TiMoTaO6 (P-31c), +3% uniaxial strain along [11-20] by DFT-r2SCAN -> unit-cell parameter c 8.794 angstrom, volumetric mass density 6.832 g/cc, average nearest-neighbor distance ⟨dNN⟩ 1.994 angstrom, minimum distance from Ta to its nearest neighbors 1.987 angstrom, largest Ta–ligand distance in the first coordination shell 2.007 angstrom, mean transverse strain ε_trans -1.059 %